{"formula": "alpha-Cr2Ti", "case": "+3% biaxial strain in the (001) plane", "xc": "LDA", "remark": "without LO-TO splitting", "ω_max(Γ) [1/cm]": 421}
{"formula": "GaAlN2", "sg": "P4/nmm", "xc": "r²SCAN+D3(BJ)", "mean atomic volume [A^3/atom]": 8.8}